scalar-relativistic r2SCAN predicts that the isolated neutral Be–Ag diatomic system (lowest-energy state found, separate α and β spatial orbitals) has an expectation value of the total spin-squared operator S² at r = 1.5 Å of 0.77, an expectation value of the total spin-squared operator S² at r = 1.6 Å of 0.77, an expectation value of the total spin-squared operator S² at r = 1.8 Å of 0.77 and an expectation value of the total spin-squared operator S² at r = 2 Å of 0.77.